Computed values

crystal; case; method; remark; result
adsorbed CF3CCHC(CF3)O → adsorbed CF3CCHC(CF2)O + adsorbed F on θ-CuAl2(101) with Al/Cu termination; -; optB88-vdW//rev-vdW-DF2; not checked against measurements; reaction energy for separately adsorbed reactants and products -1.41 eV
elementary step Hf(CH3)2* + H* → Hf(CH3)* + CH4* on Hf/N-terminated HfN(100); -; r²SCAN+rVV10//rev-vdW-DF2; this method puts whole depositions too far uphill; reaction energy for separately adsorbed reactants and products 1.31 eV
HCN* → CH* + N* step on a η2-CuAl(001) slab with Al/Cu termination, Miller indices referred to axes b < c < a; -; r²SCAN+rVV10//rev-vdW-DF2; not checked against measurements; reaction energy for separately adsorbed reactants and products -0.35 eV
amorphous Hf2Si2O5N2 network; reaction Hf-N + HCl → Hf-Cl + H-N of one molecule with one Hf-N bond, at one 2.55 Å bond picked as typical, with the attacked Hf bonded to 3 N and 3 O, and the leaving N to 2 Si and 2 Hf at angles of 94°, 97° and 132° to the bond; PBE0-D3(BJ) on r²SCAN+rVV10 geometries; "the same calculation in r2SCAN+rVV10 missed its lab check on reaction energies; a learned potential made the glass; other bonds change too; the search is unsure in glasses with a metal; the molecule falls apart with no barrier; the attacked bond doesn't fully break; includes a lasting rearrangement of the glass"; reaction energy ΔE referenced to the isolated molecule and the bare glass, negative if favorable -0.25 eV
the reaction Al(CH3)2Cl2* → Al(CH3)2Cl* + Cl* on Al/Ru-terminated RuAl(110); -; r²SCAN+rVV10//rev-vdW-DF2; "this method puts whole depositions too far uphill; a bond is so stretched that an adsorbate may be little more than its pieces; the slab's lower magnetic state isn't used"; reaction energy for separately adsorbed reactants and products -0.40 eV
amorphous In2O3 network; reaction In-O + HCl → In-Cl + H-O of one molecule with one In-O bond, lowest value found among bonds of this type; PBE0-D3(BJ) on r²SCAN+rVV10 geometries; "the same calculation in r2SCAN+rVV10 missed its lab check on reaction energies; a learned potential made the glass; the search is unsure in glasses with a metal; the attacked bond doesn't fully break"; reaction energy ΔE referenced to the isolated molecule and the bare glass, negative if favorable -0.81 eV
(110) surface of tantalum carrying 7.3 F per nm² on the terrace; etch step *TaOF + *F → TaOF2(g) (the Ta is an adatom, and takes F from the terrace), 1.23 nm² surface cell; rev-vdW-DF2//r²SCAN+rVV10; "not checked against measurements; its electronic state is in doubt"; reaction energy with the products still adsorbed 0.22 eV
SiH3Cl* dissociating into SiH3* and Cl* on Ru/Si-terminated RuSi (CsCl type) (110) precovered with 2.1 trimethylenemethane per square nanometre; 0.97 nm² cell, tmm: trimethylenemethane; RPBE//rev-vdW-DF2; "not checked against measurements; it may split as it lands"; reaction energy for separately adsorbed reactants and products 0.09 eV
the reaction Zr(N(CH3)2)* → Zr* + N(CH3)2* on Al-terminated D023-ZrAl3(110); -; optB88-vdW//rev-vdW-DF2; this method puts whole depositions too far uphill; reaction energy for separately adsorbed reactants and products -0.04 eV
borosilicate glass (BSG) with 4 B atoms per 15 Si atoms (Si30B8O72 cell); reaction Si-O + H2 → Si-H + H-O of one molecule with one Si-O bond, attack at Si in 4-fold O coordination, leaving O attached to 1 B and 1 Si with a bond angle of 136°, at one 1.62 Å bond selected for a low-energy TS; PBE0-D3(BJ) on r²SCAN+rVV10 geometries; "the same calculation in r2SCAN+rVV10 missed its lab check on reaction energies; the glass is a bond-switching model"; reaction energy ΔE referenced to the isolated molecule and the bare glass, negative if favorable 0.80 eV
the reaction HCOOH* → HCOO* + H* on Rh(211) precovered with 9.4 CO per nm²; 1.07 nm² cell; optB88-vdW//rev-vdW-DF2; not checked against measurements; reaction energy for separately adsorbed reactants and products 0.33 eV
reaction Co(EtCp)2* → Co(cyclo[C(CHCH3)CHCHCHCH])(EtCp)* + H* on Co(0001); -; r²SCAN+rVV10//rev-vdW-DF2; "this method puts whole depositions too far uphill; its magnetic state may differ from rev-vdW-DF2's; an adsorbate's ring lies on the surface, and has nearly left its metal"; reaction energy for separately adsorbed reactants and products -0.85 eV
reaction Al(CH3)3* → Al(CH3)2* + CH3* on Al/Ir-terminated IrAl(110) precovered with 9.8 F per nm²; surface cell area 1.02 nm²; RPBE//rev-vdW-DF2; "this method puts whole depositions too far uphill; the surface itself rearranges; the layer rearranges into a higher form than its reference, and a lower one may exist; an adsorbed state may be short-lived; it may split as it lands; the layer has a lower arrangement that the search missed; the search may have missed a lower arrangement of the layer; may include a further rebuilding of the surface"; reaction energy for separately adsorbed reactants and products -1.25 eV
surface reaction CH2CHCH(ads) → CH2CCH(ads) + H(ads) on Al/Rh-terminated RhAl(110) initially covered with Al(CH3) at 5.9 per nm²; surface cell area 1.01 nm²; rev-vdW-DF2; "not checked against measurements; the layer rearranges into a higher form than its reference, and a lower one may exist; an adsorbed state may be short-lived"; reaction energy for separately adsorbed reactants and products 0.28 eV
bare c(4×4)β-reconstructed AlAs(001) surface; reaction Ga(C2H5)3(g) → Ga(C2H5)2* + C2H5* (dissociative adsorption) at the two atoms of one dimer (bare As and bare As), dimer located midway along its block, lateral cell area 1.28 nm²; rev-vdW-DF2//r²SCAN+rVV10; "not checked against measurements; other bonds change too"; overall reaction energy, from the separated reactants to the product -0.09 eV
amorphous TiSi2O6 network; reaction Si-O + NH3 → Si-NH2 + H-O of one molecule with one Si-O bond, at one 1.61 Å bond selected for low product energy, attacked Si coordinated by 4 O, leaving O by 1 Si and 1 Ti, Si–O–Ti angle 159°; rev-vdW-DF2 on r²SCAN+rVV10 geometries; "the same calculation in r2SCAN+rVV10 missed its lab check on reaction energies; a learned potential made the glass; other bonds change too; the search is unsure in glasses with a metal; includes a lasting rearrangement of the glass"; reaction energy ΔE referenced to the isolated molecule and the bare glass, negative if favorable -0.55 eV
Al(CH3)3* → Al(CH3)2* + CH3* on Al-terminated Al3Ta(110) with 3.6 N(CH3)2 nm⁻² preadsorbed; surface cell area 1.4 nm²; rev-vdW-DF2; "this method puts whole depositions too far uphill; it may split as it lands; the layer rearranges into a higher form than its reference, and a lower one may exist"; reaction energy for separately adsorbed reactants and products -0.20 eV
clean hexagonal La2O3(0001); "etch step *OH + *OH → *O + H2O(g) (H2O forming from OH and a neighbouring OH; once the site has reacted with 2 HBr), 1.20 nm² surface cell"; rev-vdW-DF2//r²SCAN+rVV10; "not checked against measurements; the initial surface may have a lower form"; ΔE_rxn (to separated products) 1.42 eV
InF3(01-12) surface; "ligand transfer F* + TiCl4 → Cl* + TiFCl3, which hands Cl to a top In atom (originally bonded to 6 F; already with 2 Cl in place of as many F), 1.17 nm² surface cell"; HSE06-D3(BJ)//r²SCAN+rVV10; "not checked against measurements; the ligand ends on another atom"; overall reaction energy, separated reactants to separated products -0.26 eV
hydroxylated bixbyite Y2O3(111), with 3.1 bridging OH per nm²; etch step *Y + *OH + HF(g) + HF(g) → *Y-F + HF(g) + H2O(g) (HF turning OH into H2O, with a second HF as the proton's relay), 1.94 nm² surface cell; rev-vdW-DF2//r²SCAN+rVV10; not checked against measurements; overall reaction energy, separated reactants to separated products -0.61 eV
Al(CH3CH(CH2)CH3)(CH2CHCH2)* → Al(CH2CHCH2)* + CH3CH(CH2)CH3* on the Al-terminated NiAl(100) surface; -; optB88-vdW//rev-vdW-DF2; this method puts whole depositions too far uphill; reaction energy for separately adsorbed reactants and products -0.17 eV
HCOOH(a) → HCO(a) + OH(a) on Ir(111) precovered with 3.9 × 10¹⁴ CO/cm²; surface cell area 1.03 nm²; rev-vdW-DF2; not checked against measurements; reaction energy for separately adsorbed reactants and products 0.30 eV
amorphous Al2SiO5 network; reaction Si-O + HCl → Si-Cl + H-O of one molecule with one Si-O bond, lowest value found among bonds of this type; r²SCAN+rVV10; "this method missed its lab check on reaction energies; a learned potential made the glass; the search is unsure in glasses with a metal"; reaction energy ΔE referenced to the isolated molecule and the bare glass, negative if favorable 0.01 eV
hydrogenated amorphous silicon carbonitride (SiCN:H) with 21% H (modelled as Si46N32C26H28); reaction Si-C + HCl → Si-Cl + H-C of one molecule with one Si-C bond, at one 1.92 Å bond picked as typical, with the attacked Si bonded to 1 H, 1 N and 2 C, and the leaving C to 4 Si at angles of 97°, 111° and 119° to the bond; r²SCAN on r²SCAN+rVV10 geometries; "the same calculation in r2SCAN+rVV10 missed its lab check on reaction energies; the glass is a bond-switching model; this glass's gap and easiest reactions may be those of defects; the molecule splits at another bond first"; reaction energy ΔE referenced to the isolated molecule and the bare glass, negative if favorable 0.53 eV
CCHCH2CHCCHCHC* + O* → CCHCHCHCCHCHC* + OH* step on the (111) surface of Pt; -; rev-vdW-DF2; not checked against measurements; reaction energy for separately adsorbed reactants and products 0.21 eV
Cl transfer to the surface (SiH3Cl* → SiH3* + Cl*) on the Si-terminated TaSi2(10-12) slab with a preadsorbed Br layer of 7.9 atoms nm⁻²; surface cell area 1.53 nm²; rev-vdW-DF2; "not checked against measurements; the surface itself rearranges; an adsorbed state may be short-lived; the layer rearranges into a lower form than its reference; the layer has a lower arrangement that the search missed; may include a further rebuilding of the surface"; reaction energy for separately adsorbed reactants and products 1.16 eV
reaction Ru(cymene)(chd)* + O* → Ru(cyclo[C(C(CH3)2)CHCHC(CH3)CHCH])(chd)* + OH* on Ru(10-11); chd: 1,3-cyclohexadiene, cymene: p-cymene; RPBE//rev-vdW-DF2; "this method puts whole depositions too far uphill; an adsorbate's ring lies on the surface, and has nearly left its metal"; reaction energy for separately adsorbed reactants and products -1.71 eV
mono-H-terminated Ge(100)-(2×1) (one H bonded to each dimer atom); "etch step (*Ge)2GeBr2 + Br(g) → (*Ge)GeBr3 + *Ge• (Br• breaking the Ge-Ge back bond; once the site has reacted with 1 HBr), 1.28 nm² surface cell"; HSE06-D3(BJ)//r²SCAN+rVV10; "not checked against measurements; the path was followed in a higher electronic state; without the halogen atom's spin-orbit coupling"; reaction energy ΔE_r from the isolated reactants to the product -1.26 eV
a-Si3N4 surface at coverages of 4.3 nm⁻² for NH2 and 4.3 nm⁻² for NH; "etch step (*N)Si(OH)3 + H2O(g) → *NH + Si(OH)4(g) (H2O breaking the last Si-N back bond; once the site has reacted with 2 H2O), at the Si atom initially coordinated to three O at 1.63, 1.64 and 1.64 Å and one N at 1.71 Å, breaking the 1.71 Å bond, 1.16 nm² supercell"; HSE06-D3(BJ)//r²SCAN+rVV10; "not checked against measurements; its edge-sharing tetrahedra may be unusually reactive; one patch of a glass that a learned potential made; one site of one small amorphous model; the surface is metastable, as it has a lower form"; "overall reaction energy (isolated reactants to isolated products) 0.73 eV; relative energy of the adsorbed product state (separated reactants = 0) -0.02 eV; energy required to desorb the volatile reaction product 0.75 eV"
CH3O(ads) → CH3(ads) + O(ads) on Al-terminated Ni2Al3(10-11); -; r²SCAN+rVV10//rev-vdW-DF2; not checked against measurements; reaction energy for separately adsorbed reactants and products -1.68 eV
amorphous LaAlO3 network; reaction Al-O + H2O → Al-OH + H-O of one molecule with one Al-O bond, lowest value found among bonds of this type; rev-vdW-DF2 on r²SCAN+rVV10 geometries; "the same calculation in r2SCAN+rVV10 missed its lab check on reaction energies; a learned potential made the glass; the search is unsure in glasses with a metal; the attacked bond doesn't fully break; the energy may include a settling of the glass"; reaction energy ΔE referenced to the isolated molecule and the bare glass, negative if favorable -1.32 eV
the reaction SiBrCl3* → SiBrCl2* + Cl* on Si-terminated HfSi(210) (axes b < c < a); -; optB88-vdW//rev-vdW-DF2; not checked against measurements; reaction energy for separately adsorbed reactants and products -2.31 eV